Computed values

Calculations on Mg3In2O6 [#160] with PBEsol yield a static dielectric constant of 11.5.

Calculations on TiAl3-type Pd3In [I4/mmm] (at 7.5 GPa) with PET-OMat-S (machine-learned potential) yield a lowest q = 0 optical phonon frequency ν_opt (minus sign if imaginary) of 139.2 cm^-1.

With r2SCAN, we obtain for B4P2AsSb [R3m] a lowest q = 0 optical phonon frequency ν_opt (minus sign if imaginary) of 98.51 cm^-1, a directionally averaged lattice thermal conductivity κ_L at 300 K of 169.2 W m-1 K-1, a phonon thermal conductivity κ_ph in the plane normal to c at 300 K of 218.4 W m-1 K-1 and an average κ_L at 300 K (isotopically pure) of 197.5 W m-1 K-1.

Calculations on Rb4SSe [R-3m] with r²SCAN-L yield an effective mass of electrons of 0.35 mₑ.